Computed values

formula & symmetry & method & reflectivity at 450 nm [%] & reflectivity at 550 nm [%] & reflectivity at 633 nm [%] & reflectivity at 650 nm [%] \\
\hline
HfPd$_{2}$Zn & #225 & DFT-r2SCAN & 33 & 30 & 47 & 57 \\
LaRhPtGe$_{2}$ & #129 & DFT-r2SCAN & 48 & 47 & 51 & 51 \\
Y$_{4}$Ga$_{2}$Ge$_{5}$ & #10 & DFT-r2SCAN & 51 & 55 & 59 & 59 \\
Ba$_{3}$Rh$_{2}$Zn$_{4}$ & #12 & DFT-r2SCAN & 57 & 55 & 54 & 54 \\
LaCo$_{2}$Ru & #166 & DFT-r2SCAN & 59 & 59 & 58 & 58 \\
CaZn$_{4}$Ge$_{3}$ & #123 & DFT-r2SCAN & 58 & 53 & 53 & 53 \\
Y2PdPt4Al3 & P-4m2 & DFT-r2SCAN & 46 & 54 & 57 & 57 \\
Y$_{2}$NiGa$_{10}$ & #139 & DFT-r2SCAN & 63 & 64 & 62 & 62 \\
MgPd$_{6}$Ga & #65 & DFT-r2SCAN & 55 & 60 & 63 & 62 \\
Sr$_{2}$Pd$_{6}$AuGe & #12 & DFT-r2SCAN & 52 & 56 & 53 & 53 \\
Li$_{2}$MgHg$_{4}$Cd & #166 & DFT-r2SCAN & 85 & 81 & 80 & 82 \\
Y3InO & P4/nmm & DFT-r2SCAN & 43 & 51 & 54 & 55 \\